Computed values

Al₂Tm₅Si [Fmmm, no. 69]
functional: a learned potential, on a structure that the potential relaxed and DFT didn't
MLIP-relaxed volume (no DFT relaxation): 23.69 Å3/atom
energy of formation ΔEf from a machine-learned interatomic potential at the geometry optimized with that potential rather than DFT: -0.427 eV per atom
MLP-predicted formation energy with respect to competing phases for a structure relaxed by the MLP only, without DFT: 42 meV atom⁻¹

Ni₂₃Ca₆ [Fm-3m, no. 225]
functional: a learned potential, on a structure that the potential relaxed and DFT didn't
MLIP-relaxed volume (no DFT relaxation): 14.05 Å3/atom
energy of formation ΔEf from a machine-learned interatomic potential at the geometry optimized with that potential rather than DFT: -0.055 eV per atom
MLP-predicted formation energy with respect to competing phases for a structure relaxed by the MLP only, without DFT: 44 meV atom⁻¹